First-principles data

gaseous [CuH]2, name: copper monohydride dimer
functional: r2SCAN-D4//ωB97X-D3(BJ)
remark: not checked against measurements
adiabatic ionization energy (rearranged cation): 7.82 eV
vertical electron affinity EA_v: 1.55 eV
AEA: 1.56 eV
first VDE of the corresponding monoanion: 1.68 eV

gaseous Ph, name: phenyl radical
functional: B2GP-PLYP-D3(BJ)//ωB97X-D3(BJ)
IE_ad: 8.16 eV
AEA: 1.06 eV

gaseous CF2Br, name: bromodifluoromethyl radical
functional: B2GP-PLYP-D3(BJ)//ωB97X-D3(BJ)
IE_ad: 8.36 eV

gaseous Al(SiMe3), name: (trimethylsilyl)aluminium
functional: ωB97M-V//ωB97X-D3(BJ)
remark: not checked against measurements
IE_ad: 6.47 eV

gaseous GaCl2(OiPr), name: dichloro(isopropoxo)gallium
functional: r2SCAN-D4//ωB97X-D3(BJ)
remark: not checked against measurements; the ion is at best metastable
IE_ad: 9.40 eV

gaseous TiF4, name: titanium tetrafluoride
functional: r2SCAN-D4//ωB97X-D3(BJ)
remark: not checked against measurements
IE_ad: 14.32 eV
vertical electron affinity EA_v: 0.40 eV
AEA: 1.15 eV
first VDE of the corresponding monoanion: 2.02 eV

gaseous Cu(NH2)2, name: diamidocopper
functional: r2SCAN-D4//ωB97X-D3(BJ)
remark: not checked against measurements
adiabatic ionization energy (rearranged cation): 8.58 eV

gaseous (CH3)2NCH2CH2
functional: ωB97M-V//ωB97X-D3(BJ)
remark: not checked against measurements
adiabatic ionization energy (rearranged cation): 4.66 eV

gaseous SnCpCl2, name: dichloro(cyclopentadienyl)tin
functional: ωB97M-V//ωB97X-D3(BJ)
remark: not checked against measurements
IE_ad: 7.38 eV

gaseous COBr2, name: carbonyl bromide
functional: ωB97M-V//ωB97X-D3(BJ)
remark: not checked against measurements
adiabatic ionization energy (cation is a weakly bound complex of fragments): 10.39 eV
vertical electron affinity EA_v: 0.05 eV
AEA: 1.88 eV

gaseous TiEtCl, name: chloro(ethyl)titanium
functional: ωB97M-V//ωB97X-D3(BJ)
remark: not checked against measurements
IE_ad: 6.80 eV
vertical electron affinity EA_v: 0.60 eV

gaseous Rh(CO)(PH3), name: carbonyl(phosphine)rhodium
functional: PBE0-D3(BJ)//ωB97X-D3(BJ)
remark: not checked against measurements; a ground state's spin is unsure
IE_ad: 7.00 eV

gaseous GeH2FCl, name: chlorofluorogermane
functional: B2GP-PLYP-D3(BJ)//ωB97X-D3(BJ)
remark: not checked against measurements
IE_ad: 11.44 eV
AEA: 0.56 eV
first VDE of the corresponding monoanion: 2.81 eV

gaseous HfCl2(dmp), name: dichloro(3-dimethylaminopropyl)hafnium
functional: ωB97M-V//ωB97X-D3(BJ)
remark: not checked against measurements
IE_ad: 5.19 eV

gaseous SiI3, name: triiodosilyl radical
functional: PBE0-D3(BJ)//ωB97X-D3(BJ)
IE_ad: 7.29 eV

gaseous ZrCl, name: zirconium monochloride
functional: CCSD(T)//ωB97X-D3(BJ)
remark: not checked against measurements; a ground state's spin is unsure
IE_ad: 6.48 eV
vertical electron affinity EA_v: 1.26 eV
AEA: 1.30 eV